Calculated properties

Al2NiPt in I-4m2 | GGA-PBEsol | ⟨ρλ⟩ (orientational average): 13.47 10⁻¹⁶ Ω m² | basal-plane ρλ: 11.53 10⁻¹⁶ Ω m² | c-axis resistivity–mean free path product: 20.33 10⁻¹⁶ Ω m² | Poisson's ratio (Voigt–Reuss–Hill average): 0.370
NiCa2 in I4/mcm | GGA-PBEsol | V/N: 24.8 Å³/atom
K2CaSnS4 in P2/m | BEEF-vdW | theoretical band gap: 0.58 eV
ordered Cd0.4Hg0.6S0.6Se0.4 in Imm2, +2.4% biaxial strain in the (001) plane, other dimensions held | HSE | theoretical band gap: 0.65 eV